Calculated properties

r2SCAN+D4 gives rhombohedral Sb$_{2}$Te$_{2}$S in R$\bar{3}$m a B$_{0}$ of 29 GPa.
r²SCAN predicts that MoSi2-type Hf2Cu in I4/mmm has a B$_{0}$ of 126 GPa.
r2SCAN+rVV10 predicts that Sr3SbBr3 in Pm-3m has a B$_{0}$ of 30 GPa.
r²SCAN predicts that BaPtO3 in Pm-3m has a B$_{0}$ of 163 GPa.
r²SCAN predicts that triclinic Zn$_{6}$VO$_{4}$(PO$_{4}$)$_{3}$ in P1 has a B$_{0}$ of 35 GPa.
r²SCAN predicts that La4Ga6O15 in Ima2 has a B$_{0}$ of 130 GPa.
r²SCAN predicts that orthorhombic Ti$_{3}$Sn$_{7}$O$_{20}$ in Amm2 has a B$_{0}$ of 198 GPa.
r²SCAN predicts that Ba3Ga2O6 in I4/mmm has a B$_{0}$ of 107 GPa.
r²SCAN gives Y2CuTe in Cmcm a B$_{0}$ of 66 GPa.
r²SCAN predicts that orthorhombic Ni$_{2}$AlGe$_{3}$ in C222$_{1}$ has a B$_{0}$ of 134 GPa.
r²SCAN gives MgCd2ZnO4 in Imma a B$_{0}$ of 161 GPa.
r²SCAN gives monoclinic Na$_{3}$GaS$_{3}$ in P2$_{1}$/c a B$_{0}$ of 28 GPa.
r²SCAN gives tetragonal HfGeSe in P4/nmm a B$_{0}$ of 117 GPa.
r²SCAN gives orthorhombic Gd$_{3}$Co$_{3}$Ga in Cmcm a B$_{0}$ of 75 GPa.
r²SCAN gives trigonal KBa$_{2}$Bi$_{3}$O$_{9}$ in P$\bar{3}$m1 a B$_{0}$ of 121 GPa.
PBEsol predicts that monoclinic AlTaO$_{4}$ in C2/m has a B$_{0}$ of 193 GPa.
r2SCAN+U+rVV10 gives trigonal ZrVCl$_{6}$ in P$\bar{3}$1c a B$_{0}$ of 17 GPa.
r²SCAN predicts that Sc2CoAl4Si2 in I4/mmm has a B$_{0}$ of 110 GPa.
r2SCAN+rVV10 gives orthorhombic SiS in Cmc2$_{1}$ a B$_{0}$ of 31 GPa.
r2SCAN+rVV10 predicts that orthorhombic MgCd$_{2}$S$_{3}$ in Imm2 has a B$_{0}$ of 62 GPa.
r²SCAN predicts that tetragonal MgAl$_{2}$GeN$_{4}$ in I$\bar{4}$2m has a B$_{0}$ of 189 GPa.
r²SCAN predicts that tetragonal CaLaN$_{4}$ in I4$_{1}$/amd has a B$_{0}$ of 111 GPa.
PBEsol predicts that hexagonal Ba$_{5}$Nb$_{3}$O$_{13}$ in P6$_{3}$/m has a B$_{0}$ of 57 GPa.
r²SCAN gives monoclinic Cd$_{2}$MoO$_{4}$(SeO$_{3}$) in P2$_{1}$ a B$_{0}$ of 43 GPa.
r2SCAN+rVV10 predicts that SrBeF4 in P21/c has a B$_{0}$ of 62 GPa.
r2SCAN+D4 gives Ge4Se3S in P-1 a B$_{0}$ of 26 GPa.
r²SCAN predicts that Th5BS4 in I4/m has a B$_{0}$ of 116 GPa.
r²SCAN gives orthorhombic Y$_{2}$TeS$_{2}$ in Immm a B$_{0}$ of 51 GPa.
r2SCAN+rVV10 gives CdIn4Sb4S in I-4 a B$_{0}$ of 47 GPa.
r2SCAN+rVV10 gives tetragonal TaW$_{7}$ in P4/mmm a B$_{0}$ of 313 GPa.
r²SCAN gives β-Sr$_{2}$SiO$_{4}$ a B$_{0}$ of 92 GPa.
r²SCAN gives Sr2Al2Si3 in C2/m a B$_{0}$ of 54 GPa.